[PET-MAD-S 1.6 (machine-learned potential)] ordered Zr0.5Ti0.5GeTe in P4mm, #99: K0 = 73 GPa